Computed values

[r²SCAN+rVV10] Se vacancy with added O near the interface of amorphous HfO2 on monolayer WSe2, at a depth of 1.6 Å in single-layer WSe2 from interface 1 (remark: one site in one model; shallow levels aren't counted): charge state stable throughout the bandgap of single-layer WSe2 = 0.00 e